At the r²SCAN level, the (101) surface plane of Al5 Ta1 Ti4 [P4/mmm, No. 123] (8.3-Å-thick slab) shows a density of states within about 0.2 eV of the Fermi energy of 0.932 states/eV per atom.
At the LDA (VWN) level, the (110) surface plane of Al3 Co1 Rh2 [P4/mmm, No. 123] (8.3-Å-thick slab) shows a density of states within about 0.2 eV of the Fermi energy of 0.513 states/eV per atom and a maximum spin magnetic moment on a single atom of 0.000 μ_B.
According to r2SCAN+rVV10, the (110) surface plane of Co1 Ru1 Sc1 Zr1 [F4̄3m, No. 216] (11.2-Å-thick slab) has a density of states within about 0.2 eV of the Fermi energy of 0.747 states/eV per atom.
At the LDA level, the (100) surface plane of As1 Au1 Te1 [C2/m, No. 12] (17.7-Å-thick slab) (remark: doubtful) shows a density of states within about 0.2 eV of the Fermi energy of 0.368 states/eV per atom.
According to GGA-PBEsol, the (100) surface plane of Al2 La1 Pd1 Pt1 [P4/nmm, No. 129] (4.4-Å-thick slab) (remark: doubtful) has a density of states within about 0.2 eV of the Fermi energy of 0.567 states/eV per atom.
According to HSE, Ca2Ni3CuSi2 [P3m1] has a density of states within about 0.2 eV of the Fermi energy of 0.398 states/eV per atom.
According to SG4, As1 B3 N1 P1 [Cm, No. 8] has a density of states within about 0.2 eV of the Fermi energy of 0.086 states/eV per atom.
According to HSE, the (100) surface plane of Au2 Bi1 Sn1 [Pmmn, No. 59] (4.4-Å-thick slab) has a density of states within about 0.2 eV of the Fermi energy of 0.355 states/eV per atom.
At the WC level, Ba2 Ni1 O4 [I4/mmm, No. 139] shows a density of states within about 0.2 eV of the Fermi energy of 1.200 states/eV per atom.
According to GGA-PBEsol, a two-dimensional (2D) nanosheet of Hf1 Nb1 S2 Te2 [P2/m, No. 10] (1-layer-thick film) has a density of states within about 0.2 eV of the Fermi energy of 0.603 states/eV per atom.
According to MS1, the (010) surface plane of C6 Ta1 V5 [C2/m, No. 12] (13.3-Å-thick slab) has a density of states within about 0.2 eV of the Fermi energy of 0.481 states/eV per atom.
At the rev-vdW-DF2 level, the (001) surface plane of B19 VPt (4.7-Å-thick slab) shows a density of states within about 0.2 eV of the Fermi energy of 1.376 states/eV per atom.
At the HISS level, the (100) surface plane of Au1 V1 [P2₁/m, No. 11] (10.9-Å-thick slab) shows a density of states within about 0.2 eV of the Fermi energy of 0.379 states/eV per atom.
At the r²SCAN level, the (010) surface plane of ordered Zr₀.₅Ti₀.₅N [C2/m, No. 12] (4.7-Å-thick slab) shows a density of states within about 0.2 eV of the Fermi energy of 0.548 states/eV per atom.
At the GGA-PBEsol level, Cd1 Eu1 Sn1 [P6₃mc, No. 186] (remark: doubtful) shows a density of states within about 0.2 eV of the Fermi energy of 1.540 states/eV per atom.
At the GGA-PBEsol level, a (311) slab of Al2 Pt1 (roughly 7 Å in thickness, outermost Al sites occupied by Ni) shows a density of states within about 0.2 eV of the Fermi energy of 0.441 states/eV per atom.